Simulation summary

Fe<sub>2</sub>TaN<sub>3</sub> [Cmc2<sub>1</sub>] / r2SCAN meta-GGA / energy of formation: -0.5 eV/atom
TlTaO<sub>3</sub> [Pm-3m], (110)-oriented surface / r2SCAN+rVV10 / surface energy: 1.0 J/m2
Ag<sub>2</sub>Hg<sub>2</sub>SiSeS<sub>4</sub> [P2<sub>1</sub>], treated as non-magnetic / r2SCAN meta-GGA / volume: 24 Å³/atom
Li<sub>7</sub>BiS<sub>2</sub> [I4/mmm] / r2SCAN+rVV10 / bulk modulus: 37 GPa
Tl2SrO2 [R-3m], start: r²SCAN / GW (G₀W₀@r2SCAN) / calculated band gap: 2.6 eV
KSc<sub>8</sub>Ta<sub>4</sub>C<sub>8</sub>Cl<sub>8</sub> [R-3m] / r2SCAN meta-GGA / calculated band gap: 0.0 eV
Ba<sub>4</sub>Nb<sub>2</sub>O<sub>9</sub> [P6<sub>3</sub>/m] / DD-RSH-CAM with spin-orbit coupling / calculated excess of the least direct gap over the band gap by DD-RSH-CAM: 0.00 eV
MgGa<sub>2</sub>O<sub>4</sub> [Pnma] / r2SCAN meta-GGA / binding energy of a hydrogen-like donor: 15.5 meV / orbital radius of a hydrogen-like donor: 25.8 Å / static permittivity that screens a point charge: 18.0
Li4MgIn2GeTe4S4 [P-42m] / r2SCAN meta-GGA / net moment: 0.0 μB/atom
NaBe<sub>6</sub>Br<sub>13</sub> [R-3] / r2SCAN+rVV10 / bulk modulus: 16 GPa
Ti6BN3 [P21/m], (10-2) surface / r2SCAN meta-GGA / work function: 4.5 eV
Li<sub>2</sub>BeGaAlS<sub>5</sub> [C2] / r2SCAN+rVV10 / energy of formation: -1.3 eV/atom
NiB4 [R-3m] / r2SCAN meta-GGA / shear modulus: 172 GPa / Young's modulus: 422 GPa
Ca<sub>7</sub>Mg<sub>16</sub>BeF<sub>48</sub> [Cm] / r2SCAN0 / volume: 13 Å³/atom
Lu<sub>5</sub>Si<sub>3</sub>C [P6<sub>3</sub>/mcm], (10-12)-oriented surface / r2SCAN meta-GGA / work function: 3.5 eV
NiV2O6 [C2/m], (10-1) surface / r2SCAN+U+rVV10 / surface energy: 0.8 J/m2